Computed values

interstitial O in amorphous InGaZnO4 (cooled at 3 K/ps), at a site where it rests at charge 0 as a peroxide ion, with O bonded to Ga at 1.92 Å, In at 2.22 Å, and O bonded to Ga at 1.94 Å, In at 2.14 Å by HSE06 (relaxed in HSE06) (remark: a learned potential made the glass; not checked against measurements, and a related check on crystals missed; the RPA puts such levels lower in energy; one site in one model) → transition level below conduction band (0/-2) 0.65 eV